Mg2TiO3(2-32) slab (P-1, No. 2) by r²SCAN -> surface energy 1.24 J/m^2
CuPS (P61), (10-11) surface by r2SCAN+rVV10 (remark: may be polar) -> surface energy 0.72 J/m^2
YTa2O5N(11-1) slab (Pc, No. 7) by r²SCAN -> surface energy 1.57 J/m^2
Sr2PtAs2(121) slab (Immm, No. 71) by r²SCAN -> surface energy 0.68 J/m^2
In3Te4(0001) slab (R-3m, No. 166) by r2SCAN+rVV10 -> surface energy 0.15 J/m^2
LaPt2Si2(112) slab (I4/mmm, No. 139) by r²SCAN -> surface energy 1.21 J/m^2
In4Se5 (I4/m), (101) surface by r²SCAN -> surface energy 0.29 J/m^2
CsScHf7O16(102) slab (P1, No. 1) by r²SCAN -> surface energy 1.04 J/m^2